formula & symmetry & system & observed & method & remark & E_form [eV/atom] \\
\hline
ordered Ge₀.₂Si₀.₈C & I4̄m2 & - & - & r²SCAN & - & -0.22 \\
O-form P₂O₅ & - & - & formation enthalpy -3096 kJ/mol for P4O10 (orthorhombic, 298 K) & MACE-MPA-0 (machine-learned potential) & - & -2.14 \\
Td-IrTaTe₄ & - & - & - & rev-vdW-DF2 & doubtful: it includes the strain energy of another functional's geometry & -0.25 \\
In₂CdSiO₆ & P6̄m2 & - & - & r²SCAN & - & -1.71 \\
ZnNaHBr₂ & Pmmm & - & - & PBEsol+D3(BJ) & - & -1.00 \\
VLiF₃ & P6₃/mmc & - & - & PBEsol & not the ground state & -2.51 \\
NaPdGa6 & P4/mmm & - & - & MACE-MPA-0 (machine-learned potential) & - & -0.28 \\
Mg5S4Se & I-4m2 & - & - & LAK & - & -1.64 \\
ordered PtS₀.₇₅Se₁.₂₅ & P3m1 & P3m1 atomic arrangement with 25% mixed pairs & - & LDA & doubtful: it includes the strain energy of another functional's geometry & -0.43 \\
Hf2Zr2S7Se & Cm & - & - & r²SCAN & - & -1.78 \\
AgRb₅Se₃ & P6̄2m & - & - & PBE & - & -0.84 \\
SnHfSr₂O₆ & P4/mmm & initial symmetry P4/mmm & - & MACE-MPA-0 (machine-learned potential) & - & -2.93 \\
CdSb & F-43m & - & CdSb (Pbca): formation enthalpy -0.0746 eV/atom (298 K) & PBE & - & 0.18 \\
Cu₂Au & Fd3̄m & - & - & PBE & - & 0.02 \\
MnSi₂ & I4/mcm & - & - & SevenNet-l3i5 (machine-learned potential) & - & -0.35 \\
Nb₃LaSrLiO₉ & P3m1 & - & - & PBEsol & doubtful: it includes the strain energy of another functional's geometry & -2.92 \\